Computed values

Si(110) surface capped with one H per outermost atom and then modified by adding HCl at an areal density of 1.6 nm⁻², recoil ejection of H from the surface, H coordinated to 1 Si of the surface, topmost atom 1.12 Å higher, H kicked straight out along the normal, lateral cell area 1.25 nm², 0 K by RPBE on r²SCAN geometries (remark: the same calculation in r2SCAN missed its lab check on differences between elements' cohesive energies) → single-point removal energy of neutral H with no geometry optimization 3.48 eV
molybdenum monophosphide (space group P-6m2), vacancy-mediated Ge diffusion, substitutional on the Mo site, paired with a Mo vacancy, chemical potentials limited by the elemental phases or spontaneous vacancy formation, competing compounds neglected by optB86b-vdW on r²SCAN geometries (remark: the same calculation in r2SCAN missed its lab check; a structure wasn't relaxed in its final electronic state; an upper bound; diffusion in real samples may be far faster) → diffusion activation energy at the equilibrium vacancy concentration under Mo-rich conditions 5.75 eV, diffusion activation energy at the equilibrium vacancy concentration under P-rich conditions 4.37 eV
Co cluster (n = 5) deposited on α-cristobalite SiO2(101) with 4.9 Q³ (single) silanols per nm², most stable configuration found, no reaction with the surface by r²SCAN+rVV10 (remark: this method missed its lab check; rests on an intact structure that is metastable against reacting with the surface; the reference is hcp Co, though this method puts fcc lower) → energy per atom relative to the bulk metal 2.47 eV
fluorinated (001)-oriented m-HfO2 slab with 7.6 bridge-bonded F atoms per nm², N atom (bonded to N) of intact adsorbed N2, surface coverage 0.95 nm⁻² by r²SCAN+rVV10 (remark: one of several forms of this termination; the surface is metastable, as it has a lower form) → d(N–N) 1.09 Å, Δz above the uppermost heavy atom of the adsorbate-free surface 2.2 Å
YAl3N4 (space group Cm), vanadium (V, which isn't a vacancy) on Al's site, an ordered alloy, on the 2a site with 4 N neighbours at a mean 1.95 Å by r2SCAN meta-GGA → number of unpaired electrons per defect of charge +2 0.0, number of unpaired electrons per defect of charge +1 1, number of unpaired electrons per defect of charge 0 2, number of unpaired electrons per defect of charge -1 3, m_loc(V), q = +1, PAW-sphere projection 0.96 μB, m_loc(V), q = 0, PAW-sphere projection 1.76 μB
oxidation by aqueous H2O2 of the Si–Si bond in silicon modeled as a SiF3–SiH2SiH3 cluster, extra explicit H2O: 3, etchant: 1 mol/L, reaction type: multistep oxidation by LC-ωPBE-D3(BJ)/SMD//B3LYP-D4 (remark: this method missed its lab check) → ΔG‡(25 °C, largest rise from reactants or any earlier minimum) 75.9 kJ/mol, log10 of the per-bond transition state theory rate in s⁻¹ at 25 °C in 1 M etchant -0.5
an extra Pt atom in amorphous Ni55W45, relaxed from the largest voids, mean over sites by r2SCAN meta-GGA (remark: not checked against measurements; a learned potential made the glass) → solution energy relative to bulk Pt -0.68 eV
In2O3:Ta (Ia-3, [Ta] = 4.8×10²⁰ cm⁻³, 1.56% of In sites), periodic neutral impurity centers of point group 2, first coordination shell of 6 O, pristine r2SCAN lattice vectors, non-SOC calculation by r2SCAN meta-GGA (remark: not checked against measurements) → calculated band gap of the pristine host 1.647 eV
metallic silver (space group Fm-3m), Pd on Ag's site at the coherent twin boundary on (111), ΔE = E(site) − E(bulk site) by r²SCAN (VASP) (remark: not checked against measurements) → relative energy of the site with local hexagonal stacking at a distance of 0.0 Å from the middle of the fault 0.015 eV, relative energy of the site with local cubic stacking at a distance of 2.4 Å from the middle of the fault 0.008 eV, relative energy of the site with local cubic stacking at a distance of 4.8 Å from the middle of the fault 0.001 eV
β-Si3N4(0001) surface with 6.0 NH2 and 6.0 NH groups per nm², etch step (*N)2GeF2 + HF(g) → (*N)GeF3···*NH (HF adding across the Ge-N back bond; once the site has reacted with 1 HF; Ge in place of the reacting Si atom; the site also has a dative bond to *NH2), in-plane supercell area: 1.50 nm2 by ωB97M-V//r²SCAN+rVV10 (remark: not checked against measurements) → reactant adsorption energy before reaction (negative means binding) -0.75 eV, reaction energy ΔEr from the isolated reactants to the product -0.55 eV, energy change of reaction from isolated reactants to product, best site found -0.68 eV
glassy In2O3, In atom (bonded to 6 O; to 5 O without the defect; 2.93 Å from the defect) at interstitial H (charge -1; as a hydroxyl; nearest metals In at 2.4 Å, In at 2.5 Å, In at 2.7 Å, In at 2.9 Å and In at 2.9 Å) by r2SCAN meta-GGA (remark: such values missed their lab check, which had only other elements; a learned potential made the glass; it may ionize in a larger cell; metals trap two of the electrons, and in HSE06 such forms are almost never as stable as charge +1; includes a lasting rearrangement of the glass) → C_Q (e²qQ/h) of ¹¹⁵In 155 MHz, electric field gradient asymmetry parameter 0.18
InP(110) + 1.4 Cl/nm² (adsorbed on the bare surface), in-plane supercell area: 1.47 nm2 by HSE06//r²SCAN+rVV10 (remark: a rebuilt layer, which a real surface needn't reach; r2SCAN+rVV10 missed its lab check on level shifts) → change in vacuum level on surface modification, aligned to the potential in the slab interior 0.60 eV
amorphous Ga2O3, one Ne atom by PBE0-D3(BJ) on r²SCAN+rVV10 geometries (remark: not checked against measurements; a learned potential made the glass; in some cells the barrier is only a lower bound for its path, or one of the path's saddles is unconfirmed, so the barrier may be too low, or a lower path may be missing) → median permeation barrier over 5 cells (highest point on the lowest-barrier path through the glass, relative to the free gas) 2.47 eV, median diffusion barrier over 5 cells (highest point on the lowest-barrier path through the glass, relative to the lowest-energy site) 2.39 eV
cubic diamond (carbon), substitutional Be impurity (BeC), charge 0, spin 1, about Cs symmetry, nucleus: C with 3 C at 1.50 to 1.51 Å and 1 Be at 1.74 Å, with the most spin, mean of 2 alike by PBEsol on HSE06 geometries → ¹³C Fermi contact term a 23.5 MHz, axial component b of the carbon-13 hyperfine tensor (A∥ = a + 2b) 16.5 MHz, atomic spin population (Voronoi partitioning) 0.274 electrons
H_i in the interfacial region of SiO2 on Si(110), 0.3 Å inside the Si at interface 1, bonds to 1 Si in the +1 charge state and to 1 Si in the -1 charge state, Fermi level at Si VBM, against molecular H2 by r2SCAN meta-GGA (remark: one site in one model; not checked against measurements) → E_form(q = +1) 0.41 eV, E_form(q = -1) 1.74 eV
a free-standing (100) film of 4 cation layers cut from polar orthorhombic (Pca21) ZrO2, polar axis c, with 2 × (O replaced by 2 F) on each face per 26 Å² cell by PBEsol on r²SCAN+rVV10 geometries (remark: not checked against measurements; the bare film is only metastable) → surface reaction energy for HF on the bare film, per O swapped for 2 F with H2O eliminated (negative if downhill) -2.258 eV
bare Si0.5Ge0.5(100), with buckled dimers (p(2×2)), etch step (*Ge)(*GeF)(*Si)SiF → (*Ge)(*Si)SiF2 + *Ge (F moving from its neighbour; once the site has reacted with 1 F2), 1.22 nm² cell by rev-vdW-DF2//r²SCAN+rVV10 (remark: r2SCAN+rVV10 missed its lab check on barriers; one random arrangement of the alloy) → ΔE‡ 0.96 eV, Ea (reverse) 0.97 eV
perovskite-phase BaTiO3 with La occupying 1 of the Ba sites and Al occupying 1 of the Ti sites in 8 formula units, one SQS realization, zero-stress geometry, s.g. R3m by r²SCAN+rVV10 (remark: not checked against measurements) → effective coordination number (ECoN) of La 11.0, largest lanthanum shift from the ideal position 0.22 Å, mean Ti–X distance (X = bonded atom) 1.966 Å, shortest bond distance involving titanium 1.874 Å, effective coordination number (ECoN) of Ti 5.6, largest titanium shift from the ideal position 0.16 Å
hydroxylated α-Al2O3(0001), with 15.3 bridging OH per nm², O atom (in CH3AlClO3; bonded to O and Al; accepting an H bond from O) of the adsorbed product of the step O-AlMeCl* + O3 → O-AlCl(OOOMe)* (earlier: AlMe2Cl monomer binds at O-H and loses Me as CH4), coverage 0.73 per nm² by r²SCAN ΔSCF on r²SCAN+rVV10 geometries (remark: its lab check passed, but had no case like this; the product may have lower forms) → initial-state contribution to the O 1s core-level shift relative to the substrate peak 1.72 eV
I-covered Ni(111) (1.2 I atoms per nm² on the terrace), etch step *Ni + *I → NiI(g) (the Ni is an adatom, and takes I from the terrace), in-plane supercell area: 0.83 nm2 by r²SCAN+rVV10 (remark: not checked against measurements) → activation energy barrier 0.11 eV, reverse barrier from the adsorbed products 0.05 eV
F/Rh(111) with 24.1 F atoms nm⁻² adsorbed on the originally clean surface, removal of one surface atom as RhF(g), in-plane supercell area: 0.75 nm2 by RPBE//r²SCAN+rVV10 (remark: not checked against measurements; a rebuilt layer, which a real surface needn't reach; an upper bound; its electronic state is in doubt; r2SCAN+rVV10's magnetism here may be an artefact) → E_rem, lowest value among the sites found, any ligands sourced from the surface 4.83 eV
hafnium zirconate (space group Pc), F-La pair (FO–LaHf), polar orthorhombic phase, Hf and Zr in alternate (001) planes, charge +1, spin 1/2, on the O site with 1 Hf and 2 Zr at a mean 2.11 Å, about C1 symmetry, nucleus: O with 2 Hf at 2.03 to 2.15 Å and 1 Zr at 2.16 Å, 4.55 Å from the atom with the most spin by PBEsol on HSE06 geometries (remark: a lower, rearranged state exists) → ¹⁷O A_iso -2.50 MHz, anisotropic part b of the ¹⁷O hyperfine interaction (A∥ = a_iso + 2b) -6.37 MHz, ¹⁷O quadrupole coupling constant 1.00 MHz, atomic spin population (Voronoi partitioning) 0.040 electrons
a shorted capacitor of wurtzite Al0.75Y0.25N (0001) between Zr-ended ZrB2(0001) electrodes, 8 cation planes thick, ordered alloy with zigzag chains of the rarer cation, AlB2-type ZrB2 strained to fit the film, abrupt single-domain model by RPBE on r²SCAN+rVV10 geometries (remark: the same calculation in r2SCAN+rVV10 missed its lab check; the electrode is strained by up to 5.6%; carriers spilled into the film in r2SCAN+rVV10, so barriers and fields reflect a pinned band edge, not the interface; includes any change in the interface's bonding) → ΔΦB for electrons (P away from electrode − P toward electrode) -2.00 eV
wurtzite gallium mononitride (space group P63mc), Mg-Zn pair (MgGa–ZnGa), lowest-energy configuration for each charge state by HSE06 hybrid DFT (remark: not checked against measurements) → ΔE^f (q = -1, EF = Ev, hydrostatic, ΔV/V0 = -1.5%) 96 meV, ΔE^f (q = -1, EF = Ev, hydrostatic, ΔV/V0 = +1.5%) -100 meV, ΔE_form (-2% biaxial strain, (001) plane, q = -1, EF at VBM) 54 meV, ΔE_form (+2% biaxial strain, (001) plane, q = -1, EF at VBM) -266 meV, ΔE_form (-1% strain, uniaxial stress ∥ [100], q = -1, EF at VBM, most stable orientation) -68 meV, ΔE_form (+1% strain, uniaxial stress ∥ [100], q = -1, EF at VBM, most stable orientation) -80 meV